DFT results

| compound | symmetry | case | method | remark | formation energy [eV] |
|---|---|---|---|---|---|
| tetragonal CsAuCl3 perovskite | I4/mmm | neutral Cl vacancy (site 1 of 2), 30-atom cell, from the pure elements | DFT-PBE | doubtful: it includes the strain energy of another functional's geometry | 1.61 |
| trigonal copper indium selenide (CuInSe2) | P3m1, #156 | neutral Cu-on-In antisite defect, 36-atom supercell, elemental reference states | PET-OMat-S (machine-learned potential) | - | 0.42 |
| WMoS2Te2 | P-6m2 | neutral Mo-on-W antisite, 24-atom cell, from the pure elements | PBE+D3(BJ) | - | -0.23 |
| Mn2FeSi | Fm-3m | neutral Si vacancy, 32-atom cell, from the pure elements | DFT-PBEsol | not the ground state | 4.17 |
| KNaLi2Se2 | P4mm | neutral Se vacancy (site 2 of 2), 24-atom cell, from the pure elements | PET-OMat-S (machine-learned potential) | - | 4.19 |
| orthorhombic titanium molybdenum silicide (Ti3MoSi4) | Pmmm, #47 | neutral Ti-site vacancy (site 3 of 3), biaxially strained by -1.5% in the (010) plane (ordered-cell indices), supercell of 32 atoms, chemical potentials of the pure elements | DFT-r2SCAN | - | 2.05 |
| InAlO3 | P63/mmc | neutral O vacancy (3-fold site), 30-atom cell, from the pure elements | DFT-PBEsol | - | 6.23 |
| trigonal nickel(II) metaphosphate (NiP2O6) | P-31m, #162 | neutral O-site vacancy, 27-atom supercell, elemental reference states | DFT-PBEsol | not the ground state | 5.08 |
| hexagonal WMoS2Se2 | P-6m2, #187 | neutral W-site vacancy, 24-atom supercell, elemental reference states | PBE+D3(BJ) | - | 6.30 |
| Hf3Zr2N5 | Immm | neutral Hf vacancy (site 1 of 2), 30-atom cell, from the pure elements | MACE-MPA-0 (machine-learned potential) | - | 2.31 |
| Si2N2O | Cmc21 | neutral O vacancy, 30-atom cell, from the pure elements | DFT-r2SCAN | doubtful: it includes the strain energy of another functional's geometry | 6.07 |
| monoclinic Hg4SnGeSe8 | C2, #5 | neutral Hg-site vacancy (site 3 of 3), 28-atom supercell, elemental reference states | DFT-PBE | - | 1.30 |
| 2H-tungsten(IV) sulfide | P63/mmc, #194 | neutral W-site vacancy, +2.4% biaxial (0001) strain, 24-atom supercell, W-rich conditions | DFT (LDA) | doubtful: it includes the strain energy of another functional's geometry | 6.47 |
| orthorhombic niobium tungsten molybdenum silicide (NbWMoSi6) | Imm2, #44 | neutral Si-site vacancy (next to 2 Mo, 2 Nb, 5 Si and 1 W), 27-atom supercell, elemental reference states | PET-OMat-S (machine-learned potential) | - | 2.60 |
| orthorhombic barium lead titanium oxide (BaPbTi2O6) | Imm2, #44 | neutral Ti-site vacancy, 30-atom supercell, elemental reference states | MACE-MPA-0 (machine-learned potential) | - | 12.24 |
| trigonal Si2CGe | P3m1, #156 | neutral Si-site vacancy (site 1 of 6), 36-atom supercell, elemental reference states | DFT-PBE | doubtful | -1.67 |
| trigonal HfSSe | P3m1, #156 | neutral S-site vacancy, +1.5% biaxial (0001) strain, 27-atom supercell, elemental reference states | DFT-r2SCAN | doubtful: it includes the strain energy of another functional's geometry | 4.36 |
| InGaAl2O6 | R3 | neutral Al vacancy (site 2 of 2), 40-atom cell, from the pure elements | MACE-MPA-0 (machine-learned potential) | - | 10.44 |
| cubic GeTe | Fm-3m | neutral Ge vacancy, 32-atom cell, Ge-rich | DFT-PBEsol | - | 0.59 |
| cubic tin silicide (SnSi7) | P-43m, #215 | neutral Si-site vacancy (next to 4 Si), Sn-rich limit, 32-atom supercell | rSCAN | doubtful: it includes the strain energy of another functional's geometry | 3.10 |
| Hf5CN4 | I4/m | neutral C-on-N antisite, 30-atom cell, from the pure elements | DFT-PBEsol | - | 1.64 |
| FeSi-type RuSi | P213 | neutral F interstitial, 32-atom cell, Si-rich | SevenNet-l3i5 (machine-learned potential) | - | 1.03 |
| rhombohedral bismuth iron oxide | R3c, #161 | neutral Fe-site vacancy, 40-atom supercell, elemental reference states | DFT-r2SCAN | doubtful | 4.69 |
| rhombohedral hafnium zirconium carbide (HfZrC2) | R-3m, #166 | neutral C-site vacancy, 28-atom supercell, elemental reference states | DFT-PBE | doubtful: it includes the strain energy of another functional's geometry | 1.37 |